First-principles data

C solute at the Σ13(431)[-111] symmetric tilt grain boundary of fcc Cu (interstitial, 3.07 solute atoms/nm²) was studied in DFT (r2SCAN) (remark: the solute changed the boundary's structure), where its shortest C-Cu distance equals 2.00 Å, its Bader charge of the C solute equals -1.01 e and its expansion normal to the boundary, relative to the clean one equals 0.09 Å.